Pd$_{6}$CrY (P4/mmm)
functional: DFT-PBEsol
remark: not the ground state
isotropic shear modulus μ (Hill approximation): 62.63 GPa
modulus of elasticity (Hill average): 166.4 GPa
elastic constant C$_{11}$: 209.9 GPa
elastic constant C$_{12}$: 140.2 GPa
elastic constant C$_{13}$: 134.8 GPa
elastic constant C$_{33}$: 220.3 GPa

W$_{3}$Ti$_{2}$O$_{12}$ (Pbcn)
functional: DFT-PBEsol
atomic volume: 17.2 Å³/atom